Calculated properties

Ca2IrTaO6 (P21/c) / r2SCAN / volume: 12 Å³ per atom
Bi$_8$Al$_2$CrSi$_9$O$_{36}$ (Pm) / r2SCAN / volume: 14 Å³ per atom